{"compound": "Pb4Bi2O", "space_group": "I4/mmm", "method": "HISS+SOC", "computed energy gap [eV]": 0.00}
{"compound": "cubic Mn3ZnC (manganese zinc carbide)", "space_group": "Pm-3m", "method": "r2SCAN", "V/N [Å3/atom]": 12.5}
{"compound": "Zr2Cu3", "space_group": "P4/nmm", "method": "MS-PBEl", "remark": "doubtful: it includes the strain energy of another functional's geometry", "formation enthalpy [eV atom⁻¹]": -0.15}
{"compound": "tetragonal Ti-Rh-Pd compound Ti4RhPd", "space_group": "P4/mmm", "method": "rev-vdW-DF2", "near-Fermi-level density of states (DOS, window half-width ≈ 0.2 eV) [states/eV per atom]": 0.687}
{"compound": "hexagonal Rb-Ba-Bi compound RbBaBi", "space_group": "P63/mmc", "method": "PBEsol", "V/N [Å3/atom]": 40.6}
{"compound": "orthorhombic Al5P2As2Sb", "space_group": "Imm2", "system": "at 6 GPa", "method": "r2SCAN", "remark": "without LO-TO splitting", "top zone-centre optical mode [cm-1]": 465}
{"compound": "YScCu2Ga2", "space_group": "P-3m1", "system": "at 9 GPa", "method": "SevenNet-0 (machine-learned potential)", "V/N [Å3/atom]": 16.3}
{"compound": "Ba2GeO4", "space_group": "Fddd", "method": "SevenNet-l3i5 (machine-learned potential)", "V/N [Å3/atom]": 19.3}